1T-HfS2 in P-3m1, interstitial Ar
functional: r2SCAN+rVV10
Bader charge of the Ar atom in charge state +2: -0.02 e
Bader charge of the Ar atom in charge state 0: -0.04 e